DFT results

the gas-phase ligand exchange In(CH3)3 + SiH2Cl2 → InH(CH3)2 + SiHCl2CH3 by r2SCAN-D4//ωB97X-D3(BJ) (remark: not checked against measurements) => activation enthalpy at 298 K (from separated reactants, singlet path) 63.3 kJ/mol
ruthenium (space group P6<sub>3</sub>/mmc), suspended (0001)-oriented film, 0.64 nm in thickness,, 3 atomic layers, with 7.9 H atoms/nm² adsorbed in an ordered layer on the top face, 300 K, current along [1-100] by PBEsol on rescaled r2SCAN geometries (remark: not checked against measurements) => ballistic conductance per width 12.6 G₀/nm, ballistic conductance per cross-sectional area 1.54 ×10¹⁵ S/m², ratio to the bulk's ballistic conductance per area 1.08, ratio to the bulk's conductivity (at the same constant relaxation time) 0.853, ratio to the clean film's ballistic conductance (along the same crystal direction) 0.947
GeO2 on Ge(001) (model 2), Ge dangling bond (backed by two O and one Ge) (charge +1; 0.2 Å into the amorphous GeO2 from the interface; nearest its centre are Ge at 0.0 Å, O at 1.7 Å and O at 1.8 Å) in a stack by PBEsol on HSE06 geometries (remark: atoms' shifts narrowly missed their lab check; one small model of the interface) => initial-state Ge 2p binding-energy shift caused by the defect (one atom 3.2 Å from the defect's centre) 0.40 eV, initial-state O 1s binding-energy shift caused by the defect (one atom 3.5 Å from the defect's centre, the lower in value of 2 sorts there) 0.23 eV, initial-state O 1s binding-energy shift caused by the defect (one atom 3.5 Å from the defect's centre, the higher in value of 2 sorts there) 0.39 eV, initial-state O 1s binding-energy shift caused by the defect (one atom 3.6 Å from the defect's centre) 0.24 eV, initial-state Ge 2p binding-energy shift caused by the defect (one atom 3.6 Å from the defect's centre, the lower in value of 2 sorts there) 0.28 eV, initial-state Ge 2p binding-energy shift caused by the defect (one atom 3.6 Å from the defect's centre, the higher in value of 2 sorts there) 0.65 eV
gas-phase reaction NbCl2 → NbCl + Cl by ωB97M(2)//PBE0-D3(BJ) (remark: not checked against measurements) => bond dissociation enthalpy at 298 K 501.7 kJ/mol
gaseous GeF2Cl⁺, singlet, cation of: chlorodifluorogermyl radical by ωB97X-D3(BJ) => Hirshfeld charge on the Ge atom 0.99 e, Hirshfeld charge on each F atom -0.09 e, Hirshfeld charge on the Cl atom 0.19 e
Ta-site vacancy at the Si/Ta-terminated surface of the CuAl<sub>2</sub>-type Ta<sub>2</sub>Si(101) slab, ideal cut, lowest-energy termination by RPBE (remark: the same calculation in r2SCAN missed its lab check on pure metals' adatoms; a lower path may exist; uses lower magnetic states in which it wasn't relaxed; this ideal face wouldn't be stable in equilibrium) => migration barrier (across [-1-11]) 3.18 eV
L21 AlTaNi<sub>2</sub>, r2SCAN structure by r2SCAN + spin-orbit coupling + Boltzmann transport with a constant mean free path (remark: not checked against measurements; the lattice has imaginary phonons at 295 K in one or more functionals) => transverse orbital magnetoresistance Δρ/ρ (averaged over three axes, with field times mean free path at 100 T nm) 0.56 %, transverse orbital magnetoresistance Δρ/ρ (averaged over three axes, with field times mean free path at 1000 T nm) 34 %, longitudinal orbital magnetoresistance Δρ/ρ (averaged over three axes, with field times mean free path at 100 T nm) 0.19 %, longitudinal orbital magnetoresistance Δρ/ρ (averaged over three axes, with field times mean free path at 1000 T nm) 4.2 %
InGaZnO<sub>4</sub> in the amorphous phase, Ga atom (bonded to 4 O; 2.75 Å from the defect) at an O vacancy (charge +2; the missing O was bonded to 2 In, 1 Ga and 1 Zn; nearest metals Zn at 2.5 Å, In at 2.5 Å, Ga at 2.7 Å, In at 2.8 Å and Zn at 3.1 Å) by LAK on r2SCAN geometries (remark: such values missed their lab check; a learned potential made the glass) => quadrupole coupling C_Q of ⁷¹Ga -15.1 MHz
ordered Hf<sub>0.5</sub>Zr<sub>0.5</sub>O<sub>2</sub> (space group P-1), substitutional copper on the zirconium site (CuZr), an ordered alloy by HSE => distance from the Cu atom to its nearest neighbour, O (charge +3) 1.77 Å, displacement of the Cu atom from the lattice site (charge +3) 0.92 Å, distance from the Cu atom to its nearest neighbour, O (charge +2) 1.78 Å, displacement of the Cu atom from the lattice site (charge +2) 0.72 Å, distance from the Cu atom to its nearest neighbour, O (charge +1) 1.90 Å, displacement of the Cu atom from the lattice site (charge +1) 0.62 Å
gas-phase dissociative ionization e⁻ + GaMe3(PMe3) → GaMe2(PMe3) + CH3⁺ + 2 e⁻ by PBE0-D3(BJ)//ωB97X-D3(BJ) (remark: not checked against measurements) => thermochemical threshold energy at 0 K 13.12 eV
the gas-phase dissociative ionization e⁻ + EtCOOH → CH3CHC(O)OH⁺ + H + 2 e⁻, parent molecule: propionic acid by CCSD(T)//ωB97X-D3(BJ) => thermochemical threshold energy at 0 K 12.50 eV
AlF adsorbed on Mo(111) by detailed balance with unit sticking on optB88-vdW//rev-vdW-DF2 (remark: the same calculation in rev-vdW-DF2 missed its lab check on binding energies) => log10 of the desorption rate constant in s⁻¹ (200 °C) -14.8, log10 of the desorption rate constant in s⁻¹ (300 °C) -9.4, log10 of the desorption rate constant in s⁻¹ (400 °C) -5.7
bridged organosilica glass (SiCOH) with 25% CH<sub>2</sub> and 75% O bridges (simulated as Si<sub>32</sub>C<sub>16</sub>O<sub>48</sub>H<sub>32</sub>), reaction Si-O + HBr → Si-Br + H-O of one molecule with one Si-O bond, at one 1.62 Å bond picked for a low product, with the attacked Si bonded to 4 O, and the leaving O to 2 Si at an angle of 131° to the bond by transition-state theory on r2SCAN+rVV10 (remark: not checked against measurements; the glass is a bond-switching model; the highest of 2 saddles; rough, as the saddle's unstable mode wasn't resolved; no tunnelling or back reaction) => log10 of the prefactor in s⁻¹ (including the zero-point term, 25 °C) 10.3, log10 of the rate constant in s⁻¹ (once the molecule is beside the bond, 400 °C) -3.5, log10 of the rate per bond in s⁻¹ (in equilibrium with the gas at 1 bar, 400 °C) -7.3, log10 of the prefactor in s⁻¹ (including the zero-point term, 400 °C) 10.9, log10 of the rate constant in s⁻¹ (once the molecule is beside the bond, 900 °C) 2.8, log10 of the rate per bond in s⁻¹ (in equilibrium with the gas at 1 bar, 900 °C) -2.2
amorphous ternary oxide containing gallium and zinc in a mole ratio of 1 to 5, H atom (neighbours Ga at 1.59 Å (which has 3 O), Zn at 1.82 Å (3 O); nearest O at 2.62 and 2.88 Å) at an O vacancy holding two H (charge +1; as two H on metals; the missing O was bonded to 2 Ga and 1 Zn; nearest metals Ga at 1.7 Å, Zn at 1.8 Å, Ga at 2.9 Å, Zn at 3.5 Å and Zn at 3.5 Å) by LAK on r2SCAN geometries (remark: a learned potential made the glass; this form is never the stable one in HSE06) => net s spin on the atom (in its PAW sphere) 0.011 electrons
the reaction cyclo[C(O)CH2CHCHCHCHCHCH]* → cyclo[C(O)CHCHCHCHCHCHCH]* + H* on Cu(111) by harmonic transition-state theory on optB88-vdW//rev-vdW-DF2 (remark: the same calculation in rev-vdW-DF2 missed its lab check on barriers) => log10 of the forward rate constant in s⁻¹ (200 °C) 3.1, log10 of the forward rate constant in s⁻¹ (300 °C) 4.9, log10 of the forward rate constant in s⁻¹ (400 °C) 6.2, log10 of the backward rate constant in s⁻¹ (300 °C, per site at unit coverages) 6.2, log10 of the reaction probability per collision from the gas (300 °C) -3.8
zincblende Si<sub>0.5</sub>Ge<sub>0.5</sub> (space group F-43m), hydrogen interstitial adjacent to a silicon vacancy defect (H<sub>i</sub>–v<sub>Si</sub>), an ordered alloy, charge -1, spin 1, about C3v symmetry, nucleus: Ge with 3 Si at 2.40 to 2.43 Å and 1 H at 2.74 Å, with the most spin, mean of 3 alike by HSE => net spin on the atom (in its Voronoi cell) 0.300 electrons, net s spin on the atom (in its PAW sphere) 0.058 electrons, net p spin on the atom (in its PAW sphere) 0.134 electrons, net d spin on the atom (in its PAW sphere) 0.001 electrons
bare Ru(0001) surface relative to amorphous HfO<sub>2</sub> with 6.7 OH nm⁻², initial uptake of (cyclopentadienyl)tris(dimethylamido)hafnium after the inhibitor 2,2,6,6-tetramethyl-3,5-heptanedione (enol) (100 Pa; a full layer wherever it stays), precursor at 10 Pa by transition-state theory on optB88-vdW//r2SCAN+rVV10 (no better than guessing on published processes) (remark: r2SCAN+rVV10 missed its lab check on sticking probabilities; first steps on ideal surfaces, not a film's selectivity; one patch of a glass that a learned potential made; this approach missed its lab check on selectivity; uptake on Ru(0001) is rough) => log10 of the uptake rate on Ru(0001) over that on HfO2 (150 °C) 26.3, log10 of the uptake rate on Ru(0001) over that on HfO2 (250 °C) 21.3
SiO adsorbed on Al-terminated γ-TiAl(110) by rev-vdW-DF2 (remark: this method missed its lab check on binding energies; some starts fell apart, so it may be short-lived) => harmonic free energy of adsorption at 10 Pa (200 °C) -1.80 eV, harmonic free energy of adsorption at 10 Pa (300 °C) -1.55 eV, harmonic free energy of adsorption at 10 Pa (400 °C) -1.30 eV
tetragonal (P42/nmc) HfO2, clamped to the polar phase's (101) plane at +2% biaxial strain, in its own lowest orientation by GGA-PBEsol (remark: the same calculation in r2SCAN+rVV10 missed its lab check; the tetragonal cell is distorted, and is tetragonal only on average) => mean static permittivity (at fixed strain) 35.9, static permittivity normal to the film (at fixed strain, with its fourfold axis at about 45° to the film's normal) 30.5, lowest principal static permittivity (at fixed strain) 19.3, middle principal static permittivity (at fixed strain) 40.5, highest principal static permittivity (at fixed strain) 47.9
interstitial N at the coincidence interface of RuAl(110) with N-terminated TiN(111), most stable interstitial site, one solute atom per 1.64 nm², matched at 13:21 surface cells, rotated by 11.3°, TiN strained by 1.7% and -1.2% by r²SCAN (remark: not checked against measurements; an idealized interface, with no sites tried inside the TiN) => segregation energy from an interstitial site in bulk RuAl (negative if bound) -0.19 eV
the gas-phase dissociation AlFI → AlF + I by PBE0-D3(BJ)//ωB97X-D3(BJ) (remark: not checked against measurements) => bond dissociation energy at 0 K 1.64 eV
the gas-phase dissociation GaH2Br⁺ → GaHBr + H⁺ by ωB97M-V//ωB97X-D3(BJ) (remark: not checked against measurements) => dissociation energy at 0 K 6.65 eV
V_O in a TiN(001)/a-Al<sub>2</sub>O<sub>3</sub>/TiN(001) stack, 6.8 Å from the electrode's outer plane at interface 2, in the amorphous Al2O3, at a site bonded to 3 Al, 8.6×10¹³ per cm² by r²SCAN (remark: one site in one model) => charge state at the electrode's Fermi level 0.00 e, number of Bader electrons that the electrode gains from the defect 0.00, shortest distance across the vacancy, Al-Al 2.49 Å
amorphous 2:1:2 indium-gallium-zinc oxide, O atom (of a hydroxyl; neighbours Zn at 2.09 Å (which has 4 O), In at 2.19 Å (6 O), In at 2.20 Å (6 O); H at 0.998 Å; 1.0 Å from the defect) at interstitial H (charge +1; as a hydroxyl; nearest metals In at 2.6 Å, Zn at 2.7 Å, In at 2.7 Å, In at 2.7 Å and In at 2.8 Å), 1 eV broadening, energy scale calibrated to ZnO's measured peak by r2SCAN with half a core hole (remark: such values missed their lab check; a learned potential made the glass) => onset of the O K-edge absorption (where the cross-section reaches 0.25 Mb) 533.16 eV, centroid of the O K-edge absorption (over 528 to 548 eV) 540.17 eV, peak energy of the O K-edge absorption (1st of 2 peaks) 535.2 eV, peak energy of the O K-edge absorption (2nd of 2 peaks) 540.9 eV
pristine monoclinic ZrO<sub>2</sub>(-111), F atom (in C4F4; bonded to C; F-C 1.35 Å; one of 2 alike) of reacted hexafluorobutadiene (split into C4F4 (on O and Zr) and 2 × F (on Zr)), coverage 0.75 per nm² by r2SCAN ΔSCF on r2SCAN+rVV10 geometries (remark: not checked against measurements; other products may be lower) => core-level F 1s binding-energy shift (relative to F bonded to C in gaseous C4F6, 1.35 Å from its heavy neighbour) -1.63 eV, initial-state part of the F 1s shift (relative to F bonded to C in gaseous C4F6, 1.35 Å from its heavy neighbour) -0.16 eV, final-state (screening) part of the F 1s shift (relative to F bonded to C in gaseous C4F6, 1.35 Å from its heavy neighbour) -1.47 eV
β-silicon nitride, nitrogen vacancy defect adjacent to substitutional phosphorus on the silicon site (VN–PSi), charge +1, spin 1/2, on the N site with 3 Si at a mean 1.74 Å, about C1 symmetry, nucleus: N with 1 P at 1.68 Å and 2 Si at 1.76 to 1.77 Å, 1.68 Å from the atom with the most spin by PBEsol on HSE06 geometries (remark: this charge is never the stable one) => isotropic ¹⁴N hyperfine coupling a 10.1 MHz, axial ¹⁴N hyperfine coupling b (A∥ = a + 2b) 4.21 MHz, quadrupole coupling eQVzz/h of ¹⁴N -2.58 MHz, net spin on the atom (in its Voronoi cell) 0.077 electrons
α-cristobalite SiO<sub>2</sub>(101) surface with 4.9 single silanol groups per nm², C atom (in CH4Cl2HfN; bonded to 3 H and N) of the adsorbed product of the step O-HfCl3* + MeNH2 → O-HfCl2(NHMe)* + HCl (earlier: HfCl4 binds at O-H and loses Cl as HCl), coverage 0.61 per nm² by r2SCAN on r2SCAN+rVV10 geometries (remark: the product may have lower forms) => Bader charge of C (ground state) 0.32 e, Bader charge of C (with the core hole, counting its charge) -0.76 e, adsorbate's gain of Bader electrons with the core hole (which overstates the charge transfer) 0.09
Zn/Ge co-substituted wurtzite GaN with cation-site fractions of 4.17% Zn and 4.17% Ge, stress-free, one quasi-random Ga44Zn2Ge2N48 cell by r2SCAN+rVV10 => mean Bader charge of Ga 1.67 e, mean Bader charge of Zn 1.12 e, mean Bader charge of Ge 2.07 e, mean Bader charge of N -1.66 e
Nb in place of Li at the 180° domain wall on (11-20) in R3c LiTaO3, the Y wall, charge +4, defect at (0.25, 0.25, 0.25) of the non-polar parent's rhombohedral cell, one defect per 81 Å² of wall by LDA on r2SCAN+rVV10 geometries (remark: not checked against measurements) => barrier for the same area of wall without the defect 0.126 eV
purple plague (space group Fm-3m), diffusion of interstitial nitrogen, at the highest saddle for diffusion in three dimensions, N next to 2 Al and 1 Au by r²SCAN (remark: rough, from a coarse k-mesh) => relaxation volume 8.4 Å³
the gas-phase dissociation W(CO)4(OH2) → W(CO)3(OH2) + CO by ωB97M-V//ωB97X-D3(BJ) (remark: not checked against measurements) => bond dissociation energy at 0 K 1.77 eV
tetragonal (P42/nmc) ZrO2 with Se on 1.56% of the anion sites, stress-free, Zr32O63Se cell by LDA (remark: not checked against measurements; the tetragonal cell is distorted, and is tetragonal only on average; the cell is held, and may deform if free) => mean optical permittivity 5.67